Computed values

a threefold-coordinated In atom (two P neighbors, one O neighbor, one dangling bond) near the HfO₂/In-terminated InP(001) interface (1.0 Å from interface 2 on the InP side, bottom cation-terminated InP(001) surface in contact with HfO₂) was studied in DFT-HSE06 (remark: one site in one model; the carrier is trapped on other atoms nearby; a charge may be bound only by the small cell; this method failed its lab check on Si and SiC), where its defect effective U parameter centered on charge state 0 equals -0.16 eV.

Within DD-PBE0 on HSE06 geometries, a N–La defect pair (N_O–La_Zr) in HZO (space group Pc, No. 7) (polar orthorhombic phase, Hf and Zr in alternate (001) planes, charge +1, spin 1/2, on the O site with 2 Hf and 2 Zr at a mean 2.19 Å, about C1 symmetry, nucleus: O with 2 Hf at 2.15 to 2.36 Å and 2 Zr at 2.20 to 2.36 Å, 2.54 Å from the atom with the most spin) is found to have a Fermi contact hyperfine coupling a_iso of ¹⁷O of -16.4 MHz, an anisotropic ¹⁷O hyperfine coupling constant b (A∥ = a + 2b) of -7.34 MHz, a ¹⁷O quadrupole coupling constant of -0.57 MHz and a net unpaired spin inside the atomic Voronoi polyhedron of 0.043 electrons.

The N-O pair (both atoms off-center substitutionals on Ni sites) in nickel monosilicide (space group Pnma, No. 62) (structure type: MnP, supercell size: 96 sites) was studied in DFT-r2SCAN (remark: not checked against measurements; may include binding to the vacancies beside the guests; the two sharing one site, which wasn't tried, may be lower; the interaction reaches far, so further shells and periodic images may matter; only an order of magnitude, with no vibrational entropy), where its log₁₀ K_eq for the pairing reaction X + Y ⇌ XY at 100 °C (dilute limit, concentrations normalized per host atom) equals 24.4 and its log₁₀ K_eq for the pairing reaction X + Y ⇌ XY at 400 °C (dilute limit, concentrations normalized per host atom) equals 13.7.

In-site-doped InN (P63mc, [Sn]/([Sn]+[In]) = 6.25%, N_Sn = 2.0×10²¹ cm⁻³) (neutral dopants on a regular lattice, r2SCAN cell of the dopant-free crystal, SOC off) was studied in TASK on r2SCAN geometries (remark: the same calculation in HSE06 missed its lab check), where its Burstein–Moss shift of the undoped host at the same electron concentration in the rigid-band approximation equals 2.334 eV, its optical effective mass m*_opt from rigidly filling the undoped host's conduction band with as many electrons equals 0.525 mₑ and its rigid-band unscreened plasma energy of the pristine host at equal electron density equals 2.30 eV.

B on Mg's site next to a vacancy of O in MgO (space group Fm-3m) (charge +2, spin 1/2, about Cs symmetry, nucleus: B with 3 O at 1.40 Å and 3 Mg at 2.44 to 2.45 Å, part of the defect, 4.87 Å from the atom with the most spin) was studied in DFT-HSE06, where its ¹¹B quadrupolar coupling constant C_Q equals 3.50 MHz, its EFG asymmetry parameter η equals 0.04, its net unpaired spin inside the atomic Voronoi polyhedron equals 0.020 electrons and its p-projected spin magnetization within the atom's PAW sphere equals -0.001 electrons.

Within ωB97M-V//ωB97X-D3(BJ), the gas-phase reaction Ti(OH)₂F₂ + H₂O → Ti(OH)₃F + HF is found to have an Eckart tunneling correction factor for the highest transition state at 100 °C of 1, an Eckart tunneling correction factor for the highest transition state at 200 °C of 1, an Eckart tunneling correction factor for the highest transition state at 300 °C of 1 and an Eckart tunneling correction factor for the highest transition state at 400 °C of 1.

A Si–Bi defect pair (Siᵢ–Bi_Si) in silicon (net magnetization 0 μB (q = +1), 1 μB (q = 0), metastable geometry for q = 0) was studied in HISS + one-dimensional multiphonon theory with HSE06 coupling (remark: from an extrapolated curve; such values missed their lab check badly, and real capture can be far faster), where its direct NMP electron capture cross section, 300 K, charge state +1 equals 7.8e-15 cm².

Within rev-vdW-DF2, H loss from SiHI₂* to give SiI₂* and H* on the Si-terminated (110) facet of Mo₃Si already carrying 14.8 N adatoms per nm² (in-plane cell area 1.35 nm²) (remark: this method missed its lab check on clean surfaces' barriers; the surface itself rearranges; the layer rearranges into a lower form than its reference; the layer has a lower arrangement that the search missed; counts from the reactant's rearranged layer; the top may be too high, as its layer is in a higher form than the reactant's; may include a further rebuilding of the surface; the products may have a lower form, or attract) is found to have a reverse activation barrier from the separately adsorbed products of 0.13 eV.